{"formula": "Si(111):H (1 H per top Si) after H → I exchange at 5.2 sites/nm²", "case": "recoil ejection of SiI from the surface, SiI recoiling as a unit along the outward normal, bound to the surface by 3 Si–Si bonds, its Si initially 2.45 Å below the uppermost atom, 1.15 nm² supercell at 0 K", "xc": "DFT (r2SCAN)", "remark": "this method missed its lab check on differences between elements' cohesive energies", "frozen-atom removal energy (to take neutral SiI far away with every atom frozen) [eV]": 5.98}
{"formula": "initially bare Al(111), then modified (added F: 1.2 per nm²)", "case": "recoil ejection of AlF from the surface, kick along the outward normal to the group AlF as a whole, which has 6 Al-Al bonds to the surface and whose Al lies 1.69 Å below the highest atom, 0.83 nm² cell at 0 K", "xc": "r²SCAN+rVV10 on r²SCAN geometries", "remark": "the same calculation in r2SCAN missed its lab check on differences between elements' cohesive energies", "frozen-atom removal energy (to take neutral AlF far away with every atom frozen) [eV]": 2.48}